First-principles data

With DFT-PBEsol, we obtain for monoclinic ZrO2 in P21/c (+0.8% biaxial strain in the (010) plane) a longest distance from Zr to its first shell of neighbours of 2.264 Å and a strain normal to the (010) plane of -0.683 %.
Calculations on orthorhombic HfZr<sub>2</sub>TiO<sub>8</sub> in Amm2 (at a pressure of 8 GPa) with DFT-PBE yield a longest distance from Zr to its first shell of neighbours of 2.066 Å and a change in volume of -4.487 %.
With DFT (LDA), we obtain for ZrTi3O8 in C2/m (-2% biaxial strain in the (001) plane) a longest distance from Zr to its first shell of neighbours of 2.064 Å and a strain normal to the (001) plane of 2.472 %.
With DFT (r2SCAN), we obtain for orthorhombic Pb<sub>2</sub>ZrSnO<sub>6</sub> in Pmm2 (ε_[100] = -0.75%, uniaxial) a longest distance from Zr to its first shell of neighbours of 2.174 Å and a mean transverse strain of 0.200 %.
With DFT-PBE, we obtain for SrZrO3 in Imma a longest distance from Zr to its first shell of neighbours of 2.109 Å.